According to DFT-r2SCAN, TiTaB$_2$ [Amm2, #38] has an absorption cross section per unit volume of a small sphere in water from 400 to 700 nm of 13 μm²/μm³ and an absorption cross section per unit volume of a small sphere in water from 700 to 1350 nm of 5.4 μm²/μm³.
At the r2SCAN+rVV10 level, C$_6$H$_4$BrNO$_2$ [P2$_1$/c, #14] shows an E$_{form}$ of -0.27 eV per atom.
According to r2SCAN+U, tetragonal Sr$_8$Fe$_8$O$_{23}$ has a bulk modulus B$_0$ of 157 GPa.
According to r2SCAN shifted to the HSE06 gap, Na2Nb2Se3S [P3m1] has a long-wavelength refractive index of 3.35, a high-frequency dielectric constant of 11.2, an index of refraction n for 589 nm light of 3.99, a static electronic birefringence of 0.847, a refractive-index anisotropy at 589 nm of 1.290 and a direct absorption onset at α = 1 μm⁻¹ of 1.50 eV.
According to DFT-r2SCAN, YMoGe$_3$ [P6$_3$/mmc, #194] has an unscreened Drude plasma frequency ħω_p of 2.94 eV, a lowest of the three principal unscreened plasma energies of 2.28 eV, a lowest plasmon frequency of 17.59 eV, an opaque-surface solar absorptance α$_{sol}$ of 48 %, a T$_{vis}$ of a 10 nm film of 20 % and a width of the hyperbolic region of 0.00 eV.
At the DFT-r2SCAN level, NiPt$_9$Ga$_2$ [P4/mmm, #123] shows a Ni-3d N(E$_F$) per eV per Ni atom of 1.31, a Pt-5d N(E$_F$) per eV per Pt atom of 0.87, a Ga-4s N(E$_F$) per eV per Ga atom of 0.11 and a Ga-4p N(E$_F$) per eV per Ga atom of 0.11.
According to DFT-r2SCAN, K2Ca4Si8O21 [P-1] has a bulk modulus B$_0$ of 72 GPa.
At the DFT-r2SCAN level, CsCl-type VTc shows an average volume of vanadium atoms by Bader partitioning of 9.6 Å^3 and an average volume of technetium atoms by Bader partitioning of 17.6 Å^3.
According to DFT-r2SCAN, TaAuAl$_2$ [P4/mmm, #123] has a real relative permittivity (n² − k²) at 633 nm of 5.1 and an ε″(633 nm) of 15.
At the DFT-r2SCAN level, Au2Sb [Cmcm] shows a computed band-gap energy (incl. SOC) of 0.00 eV.
According to DFT-r2SCAN, PdCuZn [P2$_1$/m, #11] has an interband part of Im ε(ω) at a photon energy of 3 eV of 8.0 and an interband part of Im ε(ω) at a photon energy of 5 eV of 5.3.
At the r2SCAN+rVV10 level, CsTl$_2$TeSe [P2$_1$/m, #11] shows a nearest-neighbour Tl–Se distance of 2.79 Å, a nearest-neighbour Tl–Te distance of 3.03 Å and a nearest-neighbour Cs–Se distance of 3.64 Å.